DFT results

| compound | system | functional | remark | FS segregation energy with the solute in its most stable site on either fracture surface, interstitial site in bulk Ru as zero (negative = bound) [eV] |
|---|---|---|---|---|
| oxygen impurity at the (20-21)[1-210] symmetric tilt boundary in hexagonal close-packed ruthenium | 1 solute atom per 0.72 nm² | DFT (r2SCAN) | not checked against measurements; the host has moments that may be an artifact | -4.17 |